Calculated properties

- cubic Y2O3 in Ia-3, N on O's site next to Si on Y's site, charge +3, spin 1/2, on the Y site with 6 O at a mean 2.28 Å, about C1 symmetry, nucleus: O with 1 Si at 1.66 Å and 3 Y at 2.35 to 2.59 Å, 2.61 Å from the atom with the most spin: r2SCAN on HSE06 geometries (remark: in a test radical the isotropic part was over 25% off the all-electron value) ¹⁷O isotropic hyperfine coupling constant -5.65 MHz, axial component of the ¹⁷O hyperfine tensor, (A∥ − A_iso)/2 -3.81 MHz
- monoclinic HfO2 in P21/c, S on O's site next to S on O's site, charge -1, spin 1/2, on the O site with 3 Hf at a mean 2.08 Å and the O site with 3 Hf at a mean 2.08 Å, about C1 symmetry, nucleus: O with 4 Hf at 2.11 to 2.26 Å, 2.11 Å from the atom with the most spin: DD-PBE0 on HSE06 geometries ¹⁷O isotropic hyperfine coupling constant -4.83 MHz, axial component of the ¹⁷O hyperfine tensor, (A∥ − A_iso)/2 -6.68 MHz, e²qQ/h for ¹⁷O 0.52 MHz, spin density integrated over the atom's Voronoi cell 0.084 electrons
- monoclinic ZrO2, calcium–hydrogen defect pair (Ca_{Zr}–H_{i}), charge 0, spin 1/2, about C1 symmetry, nucleus: O with 1 H at 1.83 Å, 2 Zr at 2.02 to 2.09 Å and 1 Ca at 2.25 Å, 2.77 Å from the atom with the most spin: r2SCAN on HSE06 geometries (remark: this charge is never the stable one; in a test radical the isotropic part was over 25% off the all-electron value) ¹⁷O isotropic hyperfine coupling constant -4.71 MHz, axial component of the ¹⁷O hyperfine tensor, (A∥ − A_iso)/2 -3.92 MHz
- α-quartz SiO2, germanium–sodium defect pair (Ge_{Si}–Na_{i}), charge 0, spin 1/2, about C1 symmetry, nucleus: O with 1 Si at 1.59 Å and 1 Ge at 1.82 Å, 1.82 Å from the atom with the most spin: DD-PBE0 on HSE06 geometries (remark: this charge is never the stable one) ¹⁷O isotropic hyperfine coupling constant -134 MHz, axial component of the ¹⁷O hyperfine tensor, (A∥ − A_iso)/2 -27.4 MHz, spin density integrated over the atom's Voronoi cell 0.164 electrons
- cubic MgO in Fm-3m, cubic, fluorine–gallium defect pair (F_{O}–Ga_{Mg}), charge +1, spin 1/2, about C4v symmetry, nucleus: O with 1 Ga at 1.94 Å and 5 Mg at 2.15 Å, 1.94 Å from the atom with the most spin: DD-PBE0 on HSE06 geometries (remark: this charge is never the stable one) ¹⁷O isotropic hyperfine coupling constant -27.8 MHz, axial component of the ¹⁷O hyperfine tensor, (A∥ − A_iso)/2 -3.71 MHz, e²qQ/h for ¹⁷O -2.56 MHz, spin density integrated over the atom's Voronoi cell 0.020 electrons
- θ-Al2O3 in C2/m, monoclinic, hafnium–hafnium defect pair (Hf_{Al}–Hf_{Al}), charge +1, spin 1/2, on the Al site with 6 O at a mean 1.93 Å and the Al site with 6 O at a mean 1.93 Å, about Cs symmetry, nucleus: O with 2 Al at 1.79 to 1.94 Å and 2 Hf at 2.15 to 2.16 Å, 2.15 Å from the atom with the most spin: PBEsol on HSE06 geometries ¹⁷O isotropic hyperfine coupling constant 3.00 MHz, axial component of the ¹⁷O hyperfine tensor, (A∥ − A_iso)/2 -3.98 MHz, e²qQ/h for ¹⁷O -1.65 MHz, spin density integrated over the atom's Voronoi cell 0.068 electrons
- HfZrO4 in Pc, monoclinic, chromium substituting for hafnium, polar orthorhombic phase, Hf and Zr in alternate (001) planes, charge -1, spin 3/2, about C1 symmetry, nucleus: O with 1 Cr at 2.05 Å, 1 Zr at 2.12 Å and 1 Hf at 2.13 Å, 2.05 Å from the atom with the most spin: r2SCAN on HSE06 geometries (remark: in a test radical the isotropic part was over 25% off the all-electron value) ¹⁷O isotropic hyperfine coupling constant 1.07 MHz, axial component of the ¹⁷O hyperfine tensor, (A∥ − A_iso)/2 1.21 MHz